DFT results

formula & case & method & remark & ground-state Bader charge of O [e] & QTAIM charge of O in the presence of the core hole, including the hole's charge [e] \\
\hline
(101) surface of α-cristobalite SiO₂ with a single-silanol density of 4.9 nm⁻² & surface O atom (bonded to H and Si, and to Hf of the adsorbate; 0.2 Å below the adsorbate-free surface's top heavy atom) beside the adsorbed product of the step Al-O-H* + HfCl4 → Al-O-HfCl3* + HCl (earlier: AlMe3 monomer binds at O-H and loses Me as CH4, then H2O replaces the grafted group's Me with OH, releasing CH4 (twice)), coverage 0.61 per nm² & r2SCAN on r2SCAN+rVV10 geometries & the product may have lower forms & -1.49 & -1.07 \\